Computed values

PET-OMat-S (machine-learned potential) run on rock-salt HfN [Fm-3m], S substituting for N, 1 in 16 finished: substitution energy = 2.88 eV
PBE+D3(BJ) run on 3R-WS₂ [R3m], Se replacing S (Se_{S}) (site 1 of 2), 1 out of 24 finished: substitution energy = 0.61 eV
PBE+D3(BJ) run on CaC2-type BaO₂, Sr replacing Ba (Sr_{Ba}), 1 out of 8 finished: substitution energy = 0.13 eV
optB88-vdW run on SnPtTe₄ [P2/m], Sb replacing Sn (Sb_{Sn}), 1 out of 4 (remark: doubtful: it includes the strain energy of another functional's geometry) finished: substitution energy = 0.38 eV
PET-MAD-S 1.6 (machine-learned potential) run on YInN₂ [P4/mmm], Ti replacing In (Ti_{In}), 1 out of 8 finished: substitution energy = -3.77 eV
r²SCAN run on MgCu4Sn [F-43m], Al substituting for Mg, 1 in 4 finished: substitution energy = 0.63 eV
PBE run on Cd2HgS3 [Cm], Cl substituting for S (next to 2 Cd and 2 Hg), 1 in 15 finished: substitution energy = -0.04 eV
LDA run on SnPtS3Se [Pm], Ga substituting for Sn, 1 in 4 (remark: doubtful: it includes the strain energy of another functional's geometry) finished: substitution energy = 0.04 eV